With a dielectric-dependent hybrid+SOC, we obtain for NaSbO3/AgNbO3 on SrTiO3(001) (remark: this method failed a lab check: barrier for electrons) an electron barrier from the first layer into the second of 0.431 eV.
Calculations on In0.1875Ga0.8125As0.5625P0.4375/In0.3125Ga0.6875As0.125P0.875 on GaAs(001) with HSE06+SOC yield an electron barrier from the first layer into the second of 0.133 eV, a hole barrier from the first layer into the second of 0.187 eV, a computed first layer's gap of 1.52 eV and a computed second layer's gap of 1.84 eV.
With a dielectric-dependent hybrid+SOC, we obtain for the junction between BiGaO₃ and NaSbO₃ on LaGaO₃(001) (remark: this method failed a lab check: barrier for electrons) an electron barrier from the first layer into the second of -1.53 eV.
With HSE06+SOC, we obtain for In0.3125Ga0.6875As0.125Sb0.875/AlAs0.25Sb0.75 on GaSb(001) an electron barrier from the first layer into the second of 0.519 eV, a hole barrier from the first layer into the second of 0.528 eV, a computed first layer's gap of 0.333 eV and a computed second layer's gap of 1.38 eV.
Calculations on β-Ga2O3/β-AlGaO3 on β-Ga2O3(001) with a dielectric-dependent hybrid+SOC yield an electron barrier from the first layer into the second of 0.863 eV, a computed first layer's gap of 5.04 eV and a computed second layer's gap of 6.04 eV.
With HSE06+SOC, we obtain for the junction between In₀.₅₆₂₅Al₀.₀₆₂₅Ga₀.₃₇₅As and In₀.₅₆₂₅Al₀.₁₈₇₅Ga₀.₂₅P on InP(001) an electron barrier from the first layer into the second of 0.593 eV, a hole barrier from the first layer into the second of 0.348 eV, a computed first layer's gap of 0.691 eV and a computed second layer's gap of 1.63 eV.
With HSE06+SOC, we obtain for the junction between GaAs and GaAs₁₋ₓSbₓ (x = 0.4375) on GaAs(001) an electron barrier from the first layer into the second of 0.151 eV, a hole barrier from the first layer into the second of -0.589 eV, a computed first layer's gap of 1.30 eV and a computed second layer's gap of 0.866 eV.
Calculations on In0.1875Ga0.8125Sb/In0.25Al0.75As0.3125Sb0.6875 on GaSb(001) with HSE06+SOC yield an electron barrier from the first layer into the second of 0.465 eV, a hole barrier from the first layer into the second of 0.529 eV, a computed first layer's gap of 0.425 eV and a computed second layer's gap of 1.42 eV.
Calculations on the junction between In₀.₀₆₂₅Ga₀.₉₃₇₅As₀.₅₆₂₅Sb₀.₄₃₇₅ and AlAs on In₀.₀₆₂₅Ga₀.₉₃₇₅As(001) with HSE06+SOC yield an electron barrier from the first layer into the second of 0.0162 eV, a hole barrier from the first layer into the second of 1.21 eV, a computed first layer's gap of 0.751 eV and a computed second layer's gap of 1.97 eV.
With HSE06+SOC, we obtain for the junction between In₀.₁₈₇₅Ga₀.₈₁₂₅As₀.₂₅Sb₀.₇₅ and InₓAl₁₋ₓSb (x = 0.1875) on GaSb(001) an electron barrier from the first layer into the second of 0.777 eV, a hole barrier from the first layer into the second of 0.217 eV, a computed first layer's gap of 0.313 eV and a computed second layer's gap of 1.31 eV.
Calculations on the junction between Si₁₋ₓGeₓ (x = 0.0625) and Si₁₋ₓGeₓ (x = 0.8125) on Si₀.₆₂₅Ge₀.₃₇₅(001) with HSE06+SOC yield an electron barrier from the first layer into the second of 0.489 eV, a hole barrier from the first layer into the second of -0.628 eV, a computed first layer's gap of 0.892 eV and a computed second layer's gap of 0.753 eV.
Calculations on the junction between CaSnO₃ and PbTiₓGe₁₋ₓO₃ (x = 0.25) on SrHf₀.₂₅Ti₀.₇₅O₃(001) with a dielectric-dependent hybrid+SOC (remark: this method failed a lab check: barrier for electrons) yield an electron barrier from the first layer into the second of -0.756 eV.
Calculations on the junction between Ge₁₋ₓSnₓ (x = 0.125) and Si on Si₀.₂₅Ge₀.₇₅(110) with HSE06+SOC yield an electron barrier from the first layer into the second of -0.191 eV, a hole barrier from the first layer into the second of 0.958 eV, a computed first layer's gap of 0.142 eV and a computed second layer's gap of 0.909 eV.
With HSE06+SOC, we obtain for the junction between GaAs₁₋ₓSbₓ (x = 0.9375) and InAs on In₀.₉₆₂₅Ga₀.₀₃₇₅P(001) an electron barrier from the first layer into the second of -1.00 eV, a hole barrier from the first layer into the second of 0.650 eV, a computed first layer's gap of 0.671 eV and a computed second layer's gap of 0.317 eV.
Calculations on the junction between NaSbO₃ and BiAlO₃ on CaTiO₃(001) with a dielectric-dependent hybrid+SOC (remark: this method failed a lab check: barrier for electrons) yield an electron barrier from the first layer into the second of 0.624 eV.
With a dielectric-dependent hybrid+SOC, we obtain for the junction between β-(AlₓGa₁₋ₓ)₂O₃ (x = 0.25) and β-Al₁.₅In₀.₂₅Ga₀.₂₅O₃ on β-Al₀.₅Ga₁.₅O₃(−201) an electron barrier from the first layer into the second of 0.672 eV, a computed first layer's gap of 5.55 eV and a computed second layer's gap of 6.34 eV.